an intermediate of the gas-phase ligand exchange MoF6 + AlH3 → MoHF5 + AlH2F, singlet, with both the old and the new bonds by PBE0-D3(BJ)//ωB97X-D3(BJ) (remark: not checked against measurements) → enthalpy at 298 K relative to the separated reactants -102.8 kJ/mol